Calculated properties

compound & case & theory & remark & mean out-of-plane polar cation-anion offset in the bulk [Å] \\
\hline
metal–ferroelectric–metal stack (P4mm PbZr₀.₅Ti₀.₅O₃ (001) film, IrAl (001) electrodes with Ir termination, short-circuited) & 16 cation planes thick, ending in (Zr,Ti)O2 below and PbO above, ordered alloy, CsCl-type IrAl strained to fit the film, abrupt single-domain model, polarized away from the top interface & r2SCAN+rVV10 & not checked against measurements & 0.42 \\
RuAl(110)/w-ZnO(0001)/RuAl(110) heterostructure under short-circuit boundary conditions & 8 cation layers, CsCl-type RuAl pseudomorphic to the film, single ferroelectric domain, abrupt junctions & r2SCAN+rVV10 & not checked against measurements & 0.63 \\